Computed values

tin iridium selenide SnIrSe (Pbca)
functional: r²SCAN
total magnetic moment per atom: 0.00 μ_B/atom

magnesium scandium selenide MgScSe2 (P4/mmm), (110) facet
functional: r²SCAN
specific surface energy: 0.44 J m⁻²

copper magnesium indium telluride CuMgInTe3 (C2221)
functional: r²SCAN+rVV10
total magnetic moment per atom: 0.00 μ_B/atom

Co2Ge (dicobalt germanide) (Pnma), (100) facet
functional: RPBE
specific surface energy: 1.38 J m⁻²